hexagonal NiHf6Si2 [P-62m], Al_Si, 1 in 6
functional: r²SCAN
substitution energy: 1.00 eV

monoclinic GaAuLa6 [C2/m], Ge_Ga, 1 in 4
functional: r2SCAN+rVV10+SOC
remark: doubtful: it includes the strain energy of another functional's geometry
substitution energy: -0.55 eV

eta2-CuAl [C2/m], Ga_Al (next to 5 Al and 6 Cu), 1 in 15
functional: r²SCAN
substitution energy: 0.27 eV

Mg2Cu3P [P63/mmc], As substituting for P, 1 in 6
functional: GGA-PBEsol
substitution energy: 0.36 eV

trigonal AlGa2Pt2 [P-3m1], Si_Ga, 1 in 18
functional: PET-OMat-S (machine-learned potential)
substitution energy: 0.34 eV

Ti2W4CN5 [P3m1], B substituting for C, 1 in 4
functional: GGA-PBEsol
substitution energy: 1.11 eV

tetragonal In3MoZr4 [P4/mmm], Ta_Zr (13-fold site), 1 in 16
functional: r²SCAN
substitution energy: 0.37 eV

rhombohedral Al2B4N5As [R3], Cd_Al (site 2 of 2), 1 in 8
functional: r²SCAN
substitution energy: 5.72 eV

hexagonal Ti2Hf3Ge3 [P6_3/mcm], Si_Ge, 1 in 12
functional: r²SCAN
substitution energy: -0.16 eV

orthorhombic BiGaO4 [Cmmm], N_O (next to 1 Bi and 2 Ga), 1 in 16
functional: HSE06
remark: doubtful: it includes the strain energy of another functional's geometry
substitution energy: 4.28 eV

alpha′-gallium sesquisulfide [Cc], Bi_S (site 2 of 3), 1 in 18
functional: r²SCAN
substitution energy: 2.28 eV

orthorhombic Pt3TaCa2Ge4 [C222], Sb_Ge (site 3 of 3), 1 in 12
functional: HSE06
substitution energy: 0.10 eV

monoclinic Zr2MnIn2S6 [C2/m], Pb_In, 1 in 6
functional: HSE06
remark: not the ground state
substitution energy: 0.82 eV

monoclinic ordered K1.5Na0.5CuP [Pm], Ba_K (site 2 of 3), 1 in 12
functional: LDA
remark: doubtful: it includes the strain energy of another functional's geometry
substitution energy: -0.27 eV

trigonal ordered In0.25Ga0.75P0.25As0.75 [P3m1], S_P, 1 in 4
functional: GGA-PBEsol
substitution energy: 0.10 eV

15R-silicon carbide, Mg_Si (site 4 of 5), 1 in 35
functional: r2SCAN+D3(BJ)-ATM
substitution energy: 4.62 eV